DFT results

Task: estimate the RPBE-D3//r2SCAN+rVV10 result for imidazole adsorbed on amorphous SiO2 with 4.1 F per nm² (coverage 0.69 × 10¹⁴ cm⁻², molecular state) (remark: not checked against measurements; distant slab atoms move, so it may depend on the cell's size; one small patch, and a learned potential made the glass; the surface is metastable, as it has a lower form).
Answer: adsorption energy (negative if bound) -0.74 eV